First-principles data

nitrogen-on-oxygen substitutional defect in InGaZnO4 (amorphous, low density, 4.75 g/cm³), O site originally coordinated by three In atoms at 2.11, 2.14 and 2.26 Å
functional: HSE06 (relaxed in HSE06)
remark: a learned potential made the glass; not checked against measurements, and a related check on crystals missed; one site in one model
effective electron–electron correlation energy U: 0.36 eV

baddeleyite (ZrO2), Cu atom occupying a Zr lattice site, charge 0, spin 1/2, about C1 symmetry, nucleus: Cu with 4 O at 1.81 to 1.89 Å, part of the defect, 3.07 Å from the atom with the most spin
functional: PBEsol on HSE06 geometries
remark: transition-metal guests' couplings missed their lab check
isotropic ⁶³Cu HFCC: -0.32 MHz
anisotropic part (A∥ − A_iso)/2 of the ⁶³Cu hyperfine interaction: 2.25 MHz